DFT results

formula; functional; result
HfRu(110) on Ag2SiO3(010); r2SCAN+rVV10; "shortest distance across 2.12 Å; interface dipole -1.03 eV"
Cu(110) on Bi12SiO20(110); r2SCAN+rVV10; "shortest distance across 1.92 Å; interface dipole 0.543 eV"
Co2FeAl(111) on SmSI(0001); r2SCAN+rVV10; "shortest distance across 2.69 Å; interface dipole 0.179 eV"
P42/ncm AuBr(001) on Fd-3m Si(100), fit 3; r2SCAN+rVV10; "shortest distance across 2.26 Å; interface dipole 0.461 eV"
MoSi2(001) on HfSi2(010); r2SCAN+rVV10; shortest distance across 2.49 Å
Fm-3m Al(100) on Cm AlGa3N4(010) [wurtzite (11-20)], fit 2; r2SCAN+rVV10; "shortest distance across 1.89 Å; interface dipole 0.176 eV"
VIr3(100) on SrTiO3(110), lattice match 3; r2SCAN+rVV10; "shortest distance across 1.94 Å; interface dipole 1.18 eV"
Ta(100) on triclinic HfZrO4(001) [baddeleyite (001)]; r2SCAN+rVV10; "shortest distance across 1.97 Å; interface dipole -0.136 eV"
monoclinic MoO2(100) on ScAlN2(100) [wurtzite (11-20)]; r2SCAN+rVV10; "shortest distance across 2.05 Å; interface dipole 2.12 eV"
AlTi4N3(0001) on ZnSe(111)A; r2SCAN+rVV10; "shortest distance across 2.52 Å; interface dipole 1.39 eV"
Ca(110) on Sr3GeO(100); r2SCAN+rVV10; "shortest distance across 2.33 Å; interface dipole 1.20 eV"
YCu5(0001) on BaSnF6(11-20); r2SCAN+rVV10; "shortest distance across 2.14 Å; interface dipole 0.227 eV"